Simulation summary

We ran HSEsol on Li5KF6 in C2/m (remark: doubtful: it includes the strain energy of another functional's geometry) and found that its alloy formation enthalpy from the Fm-3m parent compounds KF and LiF is 118.5 meV/atom.

We ran DFT (r2SCAN) on LiK2F3 in C2/c (remark: doubtful: the cell and its end members may not have kept one structure) and found that its alloy formation enthalpy from the Fm-3m parent compounds KF and LiF is 119.1 meV/atom.